magnesium ruthenium zinc silicide (MgRu30Zn4Si) (P-1, No. 2) by DFT (r2SCAN) -> ΔH_f 0.00 eV per atom
intermetallic ZrPdAu2 (Pmmn, No. 59) by DFT (r2SCAN) -> magnetic moment per atom 0.00 μB per atom